hcp Ru(0001) / 7 atomic planes of bcc Mo(110) / hcp Ru(0001) junction, bottom/middle/top, surface cell ratio 15:14:15, ε<sub>max</sub> = 1.8%, in-plane rotation of close-packed rows between adjacent crystals 11° (lower interface), 11° (upper interface); LAK + Landauer transport (remark: the same calculation in r2SCAN missed its lab check on sharp joins of pure metals; an idealized interface); RA product: 1.60 fΩ m²; mean electron reflectance: 72.8 %; Landauer conductance per unit area: 0.4567 ×10¹⁵ S/m²